Calculated properties

Mo(110), with half a layer of O in threefold hollows (2×1), tricarbonyl(trimethylenemethane)ruthenium adsorbed, 1.12 nm² cell | r2SCAN+rVV10 (remark: a lower, reacted state exists) | minimum C(molecule)–Mo(surface) distance 2.20 angstrom | minimum O(molecule)–Mo(surface) distance 2.16 angstrom | minimum Ru(molecule)–Mo(surface) distance 3.04 angstrom | maximum C-O bond elongation upon adsorption 14 % | net Bader charge of the adsorbed molecule -1.03 e